Simulation summary

- intermetallic ScRhPtIn [I-4m2, No. 119], (100) facet, 12.8 Å slab: DFT (PBEsol) density of states within about 0.2 eV of the Fermi level 0.436 states/eV per atom